First-principles data

GaAs [F-43m], Bi_As at the Ga core of the 30° Shockley partial dislocation, Burgers vector 1/6⟨112⟩, line along ⟨110⟩, glide plane (111), core structure: glide set, with its core atoms paired along the line, one defect per 16.0 Å of line by r2SCAN meta-GGA => distance from Bi to its nearest atom (in the bulk, charge 0) 2.64 Å, Löwdin charge of Bi (in the bulk, charge 0) 0.20 e, relaxation volume (in the bulk, charge 0) 15.7 Å³